Calculated properties

* rock-salt TaC, neutral native carbon interstitial, 32-atom cell: DFT (r2SCAN) DOS within ~0.4 eV of E_F 0.273 states/eV per atom
* ordered Si0.5Ge0.5 [Cm], neutral vacancy on the silicon sublattice (next to 2 Ge and 2 Si), 36-atom cell, Ge-rich: DFT (r2SCAN) (remark: doubtful: it includes the strain energy of another functional's geometry) defect formation energy 3.5 eV
* Sr2HfTiO6 [P4mm]: DFT (r2SCAN) (remark: doubtful) harmonic mean of the directional hole effective masses 1.259 m₀
* Sc2GeHfO7 [Cm], (010)-oriented surface, 4.4 Å film: HSEsol calculated minimum direct energy gap 4.976 eV
* ZnSnAsP [Cc], (010) surface, 8.1 Å film: DFT (LDA) electron affinity χ 4.7 eV
* HfZr3O8 [Pmm2]: DFT-PBEsol calculated width of the largest electronic gap close to E_F 4.085 eV, calculated E_gap (HOMO-LUMO) 4.085 eV
* TiMo3S8 [P-6m2], neutral molybdenum antisite on the sulfur site (site 2 of 4), 36-atom cell: GFN1-xTB (tight binding) DOS within ~0.4 eV of E_F 0.431 states/eV per atom
* TiNiGe2 [Pmn21], (100) surface, 7.7 Å film: r²SCAN+rVV10 work function 4.5 eV